First-principles data

We ran DFT-PBEsol on an Au_Sn× center in Ag1 Au1 Sn1 in F4̄3m (24-atom cell) and found that its D(E) averaged from about 0.4 eV below to about 0.4 eV above EF is 0.371 states/eV per atom.
When Al2 As4 In3 Sb1 in Imm2 is calculated with r2SCAN+D3(BJ), the formation energy is -0.38 eV atom⁻¹.
When a (101)-oriented film of Ag1 Mg1 Sc4 (about 13 Å thick) is calculated with OFR2, the D(E) averaged from about 0.2 eV below to about 0.2 eV above EF is 1.683 states/eV per atom.
We ran DFT-PBEsol on a (001)-oriented film of Mg1 Na1 O2 Rb1 (about 9 Å thick (on the ordered crystal's own axes), with Tl for the outermost Rb) and found that its ionization potential is 4.00 eV.
When a v_V× center in Mo3 Sn2 V3 in R32 (32-atom cell) is calculated with DFT-r2SCAN, the D(E) averaged from about 0.4 eV below to about 0.4 eV above EF is 0.659 states/eV per atom.
We ran HSEsol on the Au1 Ca1 Ga1(100) surface in C2/m (7.7 Å film) (remark: doubtful: it includes the strain energy of another functional's geometry) and found that its surface formation energy is 1.12 J/m2.
We ran DFT-r2SCAN on a Ni_Zn center (next to 4 Au and 4 Rh) in Au1 Rh3 Zn4 in Pmmm (1 in 16) and found that its lattice parameter a is 3.099 Å, its b lattice parameter is 4.196 Å, its c is 8.422 Å, its ⟨d⟩ from the doped site to its 8 NNs is 2.581 Å and its per-atom volume change ΔV/V0 is -0.591 %.
When Ga1 In3 O8 Sr2 in R3̄m is calculated with r2SCAN+D3(BJ)-ATM, the ε(0) is 10.2.